According to r2SCAN, P solute at the fcc Cu Σ5 (001) twist grain boundary (0.64 nm² per solute atom) (remark: this method missed its lab check) has a segregation energy from a substitutional site in bulk Cu (negative if bound) (most stable site) of -0.50 eV.